ordered Hf0.5Ti0.5SeTe (space group P3m1, no. 156)
functional: DFT (PBEsol)
average DOS within approximately ±0.4 eV of the Fermi level: 0.366 states/eV per atom